First-principles data

crystal, system, method, remark, "O 1s binding energy shift without final-state effects, relative to the O average in the defect-free film [eV]", "O 1s binding energy shift without final-state effects, relative to the same atom in the absence of the defect [eV]"
amorphous In-Ga-O with In:Ga = 1:2, "O atom (bonded to 3 Ga; 2.56 Å from the defect) at an O vacancy (charge +2; the missing O was bonded to 2 In and 1 Ga; nearest metals Ga at 2.0 Å, In at 2.1 Å, In at 2.5 Å, In at 3.0 Å and In at 3.2 Å)", r²SCAN, "not checked against measurements; a learned potential made the glass; without the cell's charged background, about 0.2 eV higher per unit of positive charge; with the core hole its sign may differ", 0.46, 0.26
amorphous InGaZnO4 of low density (5.53 g/cm³), "O atom (bonded to 2 In and 1 Zn; 2.82 Å from the defect) at an O vacancy with one H 2.6 Å away (charge -1; as H on metal; the missing O was bonded to 2 In and 1 Zn; the metals nearest to the vacant site are In at 1.5 Å, In at 1.9 Å, Zn at 3.3 Å, Zn at 3.4 Å and Zn at 3.5 Å)", r²SCAN, "not checked against measurements; a learned potential made the glass; the structure isn't a minimum in HSE06; metals trap two of the electrons, and in HSE06 such forms are almost never as stable as charge +1; without the cell's charged background, about 0.2 eV higher per unit of positive charge; with the core hole its sign may differ", -0.32, 0.09
a-InGaZnO (In:Ga:Zn = 3:1:2), "O atom (bonded to 1 In, 1 Ga and 1 Zn; 3.14 Å from the defect) at an O vacancy holding one H (charge -1; as H on metal; the missing O was bonded to 1 In and 2 Zn; nearest metals Zn at 1.8 Å, In at 1.9 Å, Zn at 1.9 Å, In at 3.1 Å and Ga at 3.5 Å)", r²SCAN, "not checked against measurements; a learned potential made the glass; it may ionize in a larger cell; metals trap two of the electrons, and in HSE06 such forms are almost never as stable as charge +1; without the cell's charged background, about 0.2 eV higher per unit of positive charge; with the core hole its sign may differ", -0.18, 0.05
a-InGaZnO (In:Ga:Zn = 1:4:1), "O atom (bonded to 1 In, 2 Ga and 1 Zn; 2.96 Å from the defect) at an O vacancy holding one H (charge -1; as H on metal; the missing O was bonded to 3 Ga; nearest metals Ga at 1.7 Å, Ga at 1.7 Å, Ga at 1.7 Å, Ga at 3.5 Å and Ga at 3.7 Å)", r²SCAN, "not checked against measurements; a learned potential made the glass; metals trap two of the electrons, and in HSE06 such forms are almost never as stable as charge +1; without the cell's charged background, about 0.2 eV higher per unit of positive charge; with the core hole its sign may differ", -0.36, -0.33
a-InGaZnO (In:Ga:Zn = 2:3:1), "O atom (bonded to 2 In and 1 Zn; to 3 In without the defect; 1.66 Å from the defect) at interstitial H (charge -1; as a hydroxyl; nearest metals Zn at 2.2 Å, In at 2.4 Å, In at 2.6 Å, In at 2.8 Å and Ga at 3.3 Å)", r²SCAN, "not checked against measurements; a learned potential made the glass; metals trap two of the electrons, and in HSE06 such forms are almost never as stable as charge +1; without the cell's charged background, about 0.2 eV higher per unit of positive charge; with the core hole its sign may differ", -1.05, -0.51
amorphous In-Ga-Zn oxide (In:Ga:Zn = 2:1:3), "O atom (bonded to 1 In and 3 Zn; 2.54 Å from the defect) at an O vacancy holding one H (charge +1; as H on metal; the missing O was bonded to 2 In and 2 Zn; nearest metals Zn at 1.8 Å, In at 2.0 Å, In at 2.5 Å, Zn at 2.7 Å and In at 3.5 Å)", r²SCAN, "not checked against measurements; a learned potential made the glass; without the cell's charged background, about 0.2 eV higher per unit of positive charge; with the core hole its sign may differ", 0.75, 0.39
amorphous Ga-Zn-O with Ga:Zn = 1:1, "O atom (bonded to 3 Ga; 2.86 Å from the defect) at an O vacancy holding one H (charge +1; as H on metal; the missing O was bonded to 1 Ga and 3 Zn; nearest metals Ga at 1.9 Å, Zn at 2.1 Å, Zn at 2.7 Å, Ga at 2.8 Å and Zn at 3.1 Å)", r²SCAN, "not checked against measurements; a learned potential made the glass; without the cell's charged background, about 0.2 eV higher per unit of positive charge; with the core hole its sign may differ", 0.79, -0.01
amorphous Ga-Zn-O with Ga:Zn = 1:5, "O atom (bonded to 4 Zn; 2.99 Å from the defect) at interstitial H (charge +1; as a hydroxyl; nearest metals Zn at 2.5 Å, Zn at 2.5 Å, Zn at 2.6 Å, Zn at 2.8 Å and Zn at 2.9 Å)", r²SCAN, "not checked against measurements; a learned potential made the glass; includes a lasting rearrangement of the glass; without the cell's charged background, about 0.2 eV higher per unit of positive charge; with the core hole its sign may differ", -0.33, -0.04
amorphous In-Zn-O with In:Zn = 1:2, "O atom (bonded to 1 In and 3 Zn; 1.57 Å from the defect) at an O vacancy (charge +2; the missing O was bonded to 2 In and 2 Zn; nearest metals Zn at 1.7 Å, In at 2.2 Å, In at 2.3 Å, Zn at 2.9 Å and Zn at 3.2 Å)", r²SCAN, "not checked against measurements; a learned potential made the glass; without the cell's charged background, about 0.2 eV higher per unit of positive charge; with the core hole its sign may differ", 0.11, 0.07
amorphous Ga-Zn-O with Ga:Zn = 5:1, "O atom (neighbours Ga at 1.91 Å (which has 5 O), Zn at 1.92 Å (5 O), Ga at 2.07 Å (5 O), Zn at 2.13 Å (5 O); 3.68 Å from the defect) at an O vacancy (charge 0; the missing O was bonded to 3 Ga; nearest metals Ga at 1.6 Å, Ga at 1.7 Å, Ga at 2.1 Å, Zn at 2.8 Å and Ga at 3.0 Å)", r²SCAN, not checked against measurements; a learned potential made the glass; with the core hole its sign may differ, -1.01, -0.38
a-InGaZnO (In:Ga:Zn = 1:1:2), "O atom (neighbours Ga at 1.94 Å (which has 4 O), In at 2.10 Å (5 O), In at 2.16 Å (6 O); 1.68 Å from the defect) at an O vacancy (charge +2; the missing O was bonded to 4 In; nearest metals In at 2.3 Å, In at 2.4 Å, In at 2.4 Å, Zn at 2.8 Å and In at 3.3 Å)", r²SCAN, "not checked against measurements; a learned potential made the glass; includes a lasting rearrangement of the glass; without the cell's charged background, about 0.2 eV higher per unit of positive charge; with the core hole its sign may differ", 0.04, 0.29
Ga₂O₃ with an amorphous structure, "O atom (bonded to 3 Ga; 3.75 Å from the defect) at interstitial H (charge -1; as H on metal; nearest metals Ga at 1.5 Å, Ga at 2.4 Å, Ga at 3.1 Å, Ga at 3.2 Å and Ga at 3.3 Å)", r²SCAN, "not checked against measurements; a learned potential made the glass; usually not the lowest form at this charge; without the cell's charged background, about 0.2 eV higher per unit of positive charge; with the core hole its sign may differ", 0.12, -0.32
amorphous In-Ga-O with In:Ga = 3:1, "O atom (bonded to 4 In; 3.55 Å from the defect) at an O vacancy (charge +2; the missing O was bonded to 3 In and 1 Ga; nearest metals In at 2.0 Å, In at 2.0 Å, Ga at 2.2 Å, In at 2.6 Å and Ga at 3.7 Å)", r²SCAN, "not checked against measurements; a learned potential made the glass; without the cell's charged background, about 0.2 eV higher per unit of positive charge; with the core hole its sign may differ", 0.29, 0.16
a-InGaZnO (In:Ga:Zn = 2:1:1), "O atom (bonded to 2 In and 1 Ga; 2.59 Å from the defect) at two interstitial H from a split H2 (charge 0; as one H on metal and a hydroxyl; the metals nearest to either H are In at 1.7 Å, Zn at 2.5 Å, Ga at 2.6 Å, In at 2.6 Å and Ga at 3.0 Å)", r²SCAN, not checked against measurements; a learned potential made the glass; the structure isn't a minimum in HSE06; with the core hole its sign may differ, -0.13, -0.09
a-InGaZnO (In:Ga:Zn = 1:3:2), "O atom (bonded to 1 Ga and 2 Zn; 3.90 Å from the defect) at an O vacancy (charge +2; the missing O was bonded to 2 Ga and 1 Zn; nearest metals Ga at 1.9 Å, Zn at 2.6 Å, Ga at 2.6 Å, Ga at 3.3 Å and Zn at 3.4 Å)", r²SCAN, "not checked against measurements; a learned potential made the glass; without the cell's charged background, about 0.2 eV higher per unit of positive charge; with the core hole its sign may differ", 0.28, -0.01
amorphous Ga-Zn-O with Ga:Zn = 2:1, "O atom (bonded to 3 Ga; to 2 Ga and 1 Zn without the defect; 1.76 Å from the defect) at an O vacancy (charge +2; the missing O was bonded to 3 Ga; nearest metals Ga at 1.9 Å, Ga at 1.9 Å, Ga at 2.1 Å, Ga at 3.2 Å and Zn at 3.5 Å)", r²SCAN, "not checked against measurements; a learned potential made the glass; includes a lasting rearrangement of the glass; without the cell's charged background, about 0.2 eV higher per unit of positive charge; with the core hole its sign may differ", 0.69, 0.58